{"compound": "cubic Ca2Pd6B", "space_group": "Fm-3m", "method": "DFT-r2SCAN", "calcium electric field gradient (Vzz) [×10²¹ V/m²]": 0.00, "palladium electric field gradient (Vzz) [×10²¹ V/m²]": -5.63, "EFG asymmetry (Pd)": 0.00, "magnitude of the Pd quadrupole coupling constant [MHz]": 89.8, "frequency of the uppermost Pd NQR line [MHz]": 26.9, "boron electric field gradient (Vzz) [×10²¹ V/m²]": 0.00}
{"compound": "tetragonal ScAg3Zn4", "space_group": "P4/mmm", "method": "DFT-r2SCAN", "Drude plasma frequency [eV]": 5.07, "root-mean-square Fermi velocity [×10⁵ m/s]": 6.78, "ρλ [×10⁻¹⁶ Ω m²]": 13.8, "minimum plasma frequency [eV]": 4.77, "ωp,max [eV]": 5.22, "ρλ product along the best axis [×10⁻¹⁶ Ω m²]": 13.5}
{"compound": "Li3Cr3TiO8", "space_group": "R-3m", "method": "DFT-HSE06", "calculated VBM–CBM gap [eV]": 4.0}
{"compound": "orthorhombic Ba2RuO3", "space_group": "Immm", "method": "DFT-r2SCAN", "barium electric field gradient (Vzz) [×10²¹ V/m²]": -6.42, "EFG asymmetry (Ba)": 0.10, "magnitude of the Ba quadrupole coupling constant [MHz]": 36.6, "frequency of the uppermost Ba NQR line [MHz]": 18.4, "ruthenium electric field gradient (Vzz) [×10²¹ V/m²]": 11.7, "EFG asymmetry (Ru)": 0.25}
{"compound": "CuScSnSe3", "space_group": "P21/m", "method": "DFT-HSE06", "calculated VBM–CBM gap [eV]": 1.6}
{"compound": "hexagonal Hf6PdSn2", "space_group": "P-62m", "method": "DFT-r2SCAN", "atomic volume [Å³/atom]": 21}
{"compound": "tetragonal CrMnFe2N", "space_group": "P4/mmm", "method": "DFT-r2SCAN", "real part of the dielectric constant at a wavelength of 633 nm": 7.0, "imaginary relative permittivity (2nk) at 633 nm": 19}
{"compound": "orthorhombic Sc3GeTe2", "space_group": "Fddd", "method": "DFT-r2SCAN", "number of 5s electrons per tellurium atom in filled states": 1.7, "Te 5s-band center vs. EF (occupied states) [eV]": -12.47, "number of 5p electrons per tellurium atom in filled states": 4.7, "Te 5p-band center vs. EF (occupied states) [eV]": -4.11}
{"compound": "monoclinic TlUTe2Cl", "space_group": "P21/m", "method": "r2SCAN+rVV10", "electron effective mass m* [mₑ]": 5.80}
{"compound": "orthorhombic MoFe2Ge3", "space_group": "Pmc21", "method": "DFT-r2SCAN", "molybdenum electric field gradient (Vzz) [×10²¹ V/m²]": -2.63, "EFG asymmetry (Mo)": 0.49, "magnitude of the Mo quadrupole coupling constant [MHz]": 1.40, "frequency of the uppermost Mo NQR line [MHz]": 0.403}
{"compound": "tetragonal LiCoAs", "space_group": "P4/nmm", "method": "DFT-r2SCAN", "magnitude of the Co quadrupole coupling constant [MHz]": 10.0, "frequency of the uppermost Co NQR line [MHz]": 2.06, "arsenic electric field gradient (Vzz) [×10²¹ V/m²]": -3.84, "EFG asymmetry (As)": 0.32, "magnitude of the As quadrupole coupling constant [MHz]": 28.9, "frequency of the uppermost As NQR line [MHz]": 14.7}
{"compound": "YIrGe", "space_group": "P-62m", "method": "DFT-r2SCAN", "number of 4d electrons per yttrium atom in filled states": 2.2, "Y 4d-band center vs. EF (occupied states) [eV]": -2.71, "number of 5d electrons per iridium atom in filled states": 8.0, "Ir 5d-band center vs. EF (occupied states) [eV]": -2.70, "number of 4s electrons per germanium atom in filled states": 1.3, "Ge 4s-band center vs. EF (occupied states) [eV]": -9.18}
{"compound": "Ir3PtCu2B3", "space_group": "Amm2", "method": "DFT-r2SCAN", "real part of the dielectric constant at a wavelength of 633 nm": 1.7, "imaginary relative permittivity (2nk) at 633 nm": 21}
{"compound": "Na2Am(CO3)(PO4)", "space_group": "P21/m", "method": "DFT-r2SCAN", "net magnetization [μ_B/atom]": 0.5}
{"compound": "MgZrAg", "space_group": "P4/nmm", "method": "DFT-r2SCAN", "atomic volume [Å³/atom]": 20}
{"compound": "monoclinic Ni2Cu8Zn", "space_group": "C2/m", "method": "DFT-r2SCAN", "NN Cu–Cu separation [Å]": 2.49, "shortest Ni–Cu bond length [Å]": 2.51, "shortest Ni–Zn bond length [Å]": 2.52}
{"compound": "orthorhombic BaCaCuGeSi2", "space_group": "Fmmm", "method": "DFT-r2SCAN", "magnitude of the Ca quadrupole coupling constant [MHz]": 0.574, "frequency of the uppermost Ca NQR line [MHz]": 0.122, "copper electric field gradient (Vzz) [×10²¹ V/m²]": 5.22, "EFG asymmetry (Cu)": 0.58, "magnitude of the Cu quadrupole coupling constant [MHz]": 27.8, "frequency of the uppermost Cu NQR line [MHz]": 14.6}
{"compound": "trigonal Ag2ZrTi2S6", "space_group": "P-31m", "method": "DFT-r2SCAN", "Drude plasma frequency [eV]": 1.89, "root-mean-square Fermi velocity [×10⁵ m/s]": 2.43, "ρλ [×10⁻¹⁶ Ω m²]": 36.9, "minimum plasma frequency [eV]": 0.35, "ωp,max [eV]": 2.30, "ρλ product along the best axis [×10⁻¹⁶ Ω m²]": 24.9}
{"compound": "triclinic NaP15", "space_group": "P-1", "method": "r2SCAN+rVV10 shifted to the HSE06 gap", "calculated onset energy in excess of the band gap Eg [eV]": 0.28, "photon energy at which the direct absorption coefficient reaches 10 μm⁻¹ [eV]": 2.63, "absorption coefficient at 589 nm from direct transitions [per μm]": 0.00, "theoretical maximum power conversion efficiency of a 0.5 μm thick solar cell from direct absorption [%]": 14.2}
{"compound": "monoclinic Tl2PbHfS4", "space_group": "C2/c", "method": "r2SCAN+rVV10", "thallium electric field gradient (Vzz) [×10²¹ V/m²]": 7.13, "EFG asymmetry (Tl)": 0.96, "lead electric field gradient (Vzz) [×10²¹ V/m²]": 4.82, "EFG asymmetry (Pb)": 0.34, "hafnium electric field gradient (Vzz) [×10²¹ V/m²]": 1.67, "EFG asymmetry (Hf)": 0.23}
{"compound": "rhombohedral LaAu8Bi3", "space_group": "R3m", "method": "DFT-r2SCAN", "imaginary dielectric function ε2 (interband only) at 0.5 eV": 49, "imaginary dielectric function ε2 (interband only) at 0.75 eV": 52, "imaginary dielectric function ε2 (interband only) at 1 eV": 45, "imaginary dielectric function ε2 (interband only) at 1.25 eV": 36, "imaginary dielectric function ε2 (interband only) at 1.5 eV": 41, "imaginary dielectric function ε2 (interband only) at 2 eV": 29}
{"compound": "Tl4Dy3YS8", "space_group": "R-3m", "method": "r2SCAN+rVV10", "remark": "4f levels left out", "energy above the convex hull [meV/atom]": 0.0, "density [g cm⁻³]": 6.68, "formation energy per atom including spin-orbit coupling [eV per atom]": -1.703}
{"compound": "orthorhombic V3W", "space_group": "Cmcm", "method": "DFT-r2SCAN", "average Bader volume per V atom [Å³]": 11.8, "average Bader volume per W atom [Å³]": 20.5}
{"compound": "SrPtZn2Ge", "space_group": "Imm2", "method": "DFT-r2SCAN", "bandwidth of hyperbolic dispersion [eV]": 0.00, "mean imaginary part of the interband dielectric function from 800 to 2500 nm": 25}
{"compound": "hexagonal YbAgSn", "space_group": "P-6m2", "method": "DFT-r2SCAN", "real part of the dielectric constant at a wavelength of 633 nm": 2.3, "imaginary relative permittivity (2nk) at 633 nm": 25}
{"compound": "CsPBr3", "space_group": "P-1", "method": "DFT-HSE06", "calculated VBM–CBM gap [eV]": 2.6}
{"compound": "tetragonal Ti2V2Ni", "space_group": "I4/mmm", "method": "DFT-r2SCAN", "number of 3d electrons per titanium atom in filled states": 3.0, "Ti 3d-band center vs. EF (occupied states) [eV]": -1.78, "number of 3d electrons per vanadium atom in filled states": 4.0, "V 3d-band center vs. EF (occupied states) [eV]": -1.44, "number of 3d electrons per nickel atom in filled states": 8.8, "Ni 3d-band center vs. EF (occupied states) [eV]": -2.53}
{"compound": "rhombohedral FeV3(PO4)6", "space_group": "R3", "method": "r2SCAN+U shifted to the HSE06 gap", "calculated onset energy in excess of the band gap Eg [eV]": 0.03, "photon energy at which the direct absorption coefficient reaches 10 μm⁻¹ [eV]": 2.72, "absorption coefficient at 589 nm from direct transitions [per μm]": 0.00, "theoretical maximum power conversion efficiency of a 0.5 μm thick solar cell from direct absorption [%]": 12.1}
{"compound": "monoclinic Ca3Rh2Bi4", "space_group": "C2/m", "method": "r2SCAN+rVV10", "average Bader volume per Ca atom [Å³]": 15.2, "average Bader volume per Rh atom [Å³]": 22.7, "average Bader volume per Bi atom [Å³]": 36.6}
{"compound": "orthorhombic AlSbO4 (aluminum antimonate)", "space_group": "Pnc2", "method": "DFT-r2SCAN", "r2SCAN gap without SOC [eV]": 2.86}
{"compound": "hexagonal KBe4SbO7", "space_group": "P63mc", "method": "DFT-r2SCAN", "m*_DOS (electrons) [mₑ]": 0.71, "conduction band effective density of states Nc at room temperature [per cm³]": 1.5e+19, "energy separation to the next conduction band [eV]": 0.03, "hole effective mass [mₑ]": 4.1, "density of states effective mass of holes [mₑ]": 5.9, "effective density of states in the valence band at room temperature [per cm³]": 3.6e+20}
{"compound": "Y3Ag2In3", "space_group": "P-62m", "method": "DFT-r2SCAN", "elastic stiffness C11 [GPa]": 107, "elastic stiffness C12 [GPa]": 51.7, "elastic stiffness C13 [GPa]": 56.1, "elastic stiffness C33 [GPa]": 79.7, "elastic stiffness C44 [GPa]": 51.7}